Within rev-vdW-DF2, a substitutional Ni impurity at a lattice site 4.6 Å beneath the (10-10) surface of Ru (remark: this method missed its lab check on pure metals) is found to have an E_f(Ni_Ru) referenced to solid Ru and FM bulk Ni of 0.32 eV. Within BEEF-vdW on rescaled rev-vdW-DF2 geometries, As in place of one Mo atom in the top plane of the stepped Mo(321) surface (remark: the same calculation in rev-vdW-DF2 missed its lab check on pure metals) is found to have an E_form(As_Mo) with respect to AsH3(g) − 3/2 H2(g) and solid Mo of -3.13 eV and a solute segregation energy (zero at the corresponding site 4.0 Å deep, negative where this site is more stable) of -2.94 eV. Within r2SCAN+rVV10 on rescaled rev-vdW-DF2 geometries, substitutional Ta on one Si site 0.5 Å below the Si-terminated (112) surface of tetragonal MoSi2 (remark: the same calculation in rev-vdW-DF2 missed its lab check on pure metals) is found to have an E_sub (Ta replacing Si, solid Ta and Si as references) of 1.25 eV and a solute segregation energy (zero at the corresponding site 4.4 Å deep, negative where this site is more stable) of -0.43 eV. Within RPBE on rescaled rev-vdW-DF2 geometries, one C atom replacing one Si atom 4.2 Å under the Si-terminated (10-12) face of TaSi2 (remark: the same calculation in rev-vdW-DF2 missed its lab check on pure metals) is found to have an E_sub (C from CH4(g) − 2 H2(g), Si to Si(s)) of 4.56 eV. Within BEEF-vdW on rescaled rev-vdW-DF2 geometries, one Rh atom replacing one Si atom 6.1 Å under the Si-terminated (111) face of CoSi2 (remark: the same calculation in rev-vdW-DF2 missed its lab check on pure metals; the thin clean slab is slightly more stable with its upper planes slid) is found to have an E_sub (Rh replacing Si, solid Rh and Si as references) of 0.29 eV. Within rev-vdW-DF2, N_Pt in PtSi(011) (Si-terminated, site depth 4.0 Å) (axes b < a < c, N relaxes off the site) (remark: this method missed its lab check on pure metals) is found to have an E_form(N_Pt) with respect to NH3(g) − 3/2 H2(g) and solid Pt of 2.03 eV. Within BEEF-vdW on rescaled rev-vdW-DF2 geometries, a substitutional Br atom in the topmost atomic layer of the stepped Rh(211) surface (Br relaxes off the site) (remark: the same calculation in rev-vdW-DF2 missed its lab check on pure metals) is found to have an E_sub (Br from HBr(g) − ½H2(g), Rh to Rh(s)) of -1.38 eV and a solute segregation energy (zero at the corresponding site 4.5 Å deep, negative where this site is more stable) of -4.67 eV. Within RPBE on rescaled rev-vdW-DF2 geometries, one chlorine atom substituting for silicon in the uppermost plane of the silicon-terminated (112) face of tetragonal WSi2 (Cl relaxes off the site) (remark: the same calculation in rev-vdW-DF2 missed its lab check on pure metals; metastable, as the impurity lies lower away from the site) is found to have an E_sub (Cl from HCl(g) − ½H2(g), Si to Si(s)) of -0.06 eV and a solute segregation energy (zero at the corresponding site 4.4 Å deep, negative where this site is more stable) of -4.61 eV.